Computed values

TiZr2N (Immm); r2SCAN; cell volume per atom 17 A^3/atom
Al2Ga2SbAs3 (Pmm2, no. 25), +1.5% biaxial strain parallel to (001); MACE-MPA-0+D3(BJ) (machine-learned potential); E(ε) − E(0) 2.590 meV/atom; average in-plane stress (tensile positive) 1.113 GPa
Mg3PCl3 (Pm, no. 6); r2SCAN (remark: doubtful); harmonic average of the effective mass of holes over crystal directions 0.674 m_e
HfSeTe (P3m1, no. 156); rVV10; cell volume per atom 29 A^3/atom
ordered Pd4Te0.5S0.5 (P-4, no. 81), -2.4% biaxial strain parallel to (001); HSE06; DOS near EF (about ±0.2 eV) 0.340 states/eV per atom; E(ε) − E(0) 8.480 meV/atom; average in-plane stress (tensile positive) -3.447 GPa
intermetallic LaScCu2 (P4/mmm, no. 123); PBEsol; ρ × λ (directional average) 9.722 10⁻¹⁶ Ω m²; ρ0λ within the basal plane 8.706 10⁻¹⁶ Ω m²; ρ0λ along c 12.68 10⁻¹⁶ Ω m²; ν (Hill average) 0.317; longitudinal sound speed in the polycrystalline material 4.198 km/s; polycrystalline transverse sound velocity 2.173 km/s
Rb6OPo2 (P-3m1, no. 164); r2SCAN; formation energy from the elements -1.1 eV per atom
Ag2ZnSiSSe3 (Cm, no. 8), -2.4% biaxial strain parallel to (100); HSE06; theoretical smallest direct gap 1.774 eV; E(ε) − E(0) 8.362 meV/atom; average in-plane stress (tensile positive) -2.332 GPa
YCuOTe (P4/nmm), at 5 GPa; Hartree-Fock; lowest optical phonon frequency at Γ (imaginary shown as negative) 56.33 cm-1
InSb3SeTe5 (Pm, no. 6); PET-OMat-S+D3(BJ) (machine-learned potential) (remark: without LO-TO splitting); highest-frequency Γ mode without LO–TO splitting 170 cm-1
zinc mercury tin oxide (ZnHgSn2O6) (R3, no. 146); PBEsol; K0 171 GPa
silver indium gallium selenide (Ag2InGaSe4) (I-4, no. 82), fixed Ag2InGaS4 cell; r2SCAN; mean nearest-neighbour distance 2.400 Å; average Se-site bond length (4 nearest neighbors) 2.469 Å
ZnIn2SiP4 (I-42m, no. 121); HSE06; theoretical bandgap 2.3 eV
Ag2ZnSiS4 (I-4, no. 82), -0.8% uniaxial deformation along [110]; HSE06; lowest optical phonon frequency at Γ (imaginary shown as negative) 37.02 cm-1
BeCN2 (I-42d); HSE06; theoretical bandgap 5.8 eV
InAlPAs (Pmm2, no. 25), -0.75% uniaxial deformation along [001]; evGW0@r2SCAN; theoretical smallest direct gap 1.749 eV
barium strontium copper oxide (Ba2SrCu3O6) (C2/m, no. 12), +2.4% biaxial strain parallel to (100); HSE06; DOS near EF (about ±0.4 eV) 0.153 states/eV per atom; E(ε) − E(0) 11.21 meV/atom; average in-plane stress (tensile positive) 4.992 GPa
Mo2N (dimolybdenum nitride) (R-3m, no. 166), at 4 gigapascals; r2SCAN; lowest optical phonon frequency at Γ (imaginary shown as negative) 132.1 cm-1
InAlB2P4 (Pmm2, no. 25); PBEsol (remark: without LO-TO splitting); highest-frequency Γ mode without LO–TO splitting 652 cm-1
cobalt silver telluride (CoAgTe4) (P2/m, no. 10), at 1 gigapascals; PBEsol (remark: without LO-TO splitting); highest-frequency Γ mode without LO–TO splitting 246 cm-1
tungsten germanide (W3Ge) (P4/mmm, no. 123); HSE06; DOS near EF (about ±0.2 eV) 0.576 states/eV per atom; average band velocity magnitude at EF 5.371 10⁵ m/s
TlInSe2O6F2 (Pm, no. 6); r2SCAN+D3(BJ)-ATM (remark: doubtful: the cell and its end members may not have kept one structure); E_mix (ref. InSeO3F and TlSeO3F, both P21/m) 7.050 meV/atom
cadmium mercury zinc telluride (CdHgZn2Te4) (P-42m, no. 111); PET-OMat-S+D3(BJ) (machine-learned potential); cell volume per atom 31 A^3/atom
intermetallic La2IrAg (P21/m, no. 11); PET-OMat-S (machine-learned potential); cell volume per atom 27 A^3/atom
Ra2SeF2 (I4/mmm, no. 139); DD-PBE0; theoretical bandgap 4.4 eV
LuAuOSe (Cmme); rev-vdW-DF2; harmonic average of the effective mass of holes over crystal directions 0.273 m_e
sodium barium silver bromide (NaBa2AgBr6) (R3, no. 146), at 1 gigapascals; PBEsol; low-frequency dielectric constant 8
VW3 (P4/mmm); PBEsol+DMFT; largest screened d-shell local moment in the paramagnetic phase 0.038 Bohr magnetons; largest instantaneous d-shell magnetic moment 1.781 Bohr magnetons; mass enhancement m*/m 1.066
Al2CTe (I-42d); PBEsol (remark: doubtful); ⟨ε∞⟩ 9.606; long-wavelength index of refraction (isotropic average) 3.099
Nb3Pd2 (I4/mmm), +3% biaxial strain in the (001) plane, other dimensions held; PBEsol (remark: without LO-TO splitting); highest-frequency Γ mode without LO–TO splitting 217 cm-1
intermetallic LaNi2In (R-3m, no. 166); r2SCAN; ρ0λ within the basal plane 9.858 10⁻¹⁶ Ω m²; ρ0λ along c 23.60 10⁻¹⁶ Ω m²
cadmium gallium nitride (Cd6Ga2N) (Fm-3m, no. 225); r2SCAN; density ρ 7.710 g/cm^3; mean nearest-neighbour distance 2.521 Å; a 8.935 Å; average Cd-site bond length (first coordination sphere) 2.339 Å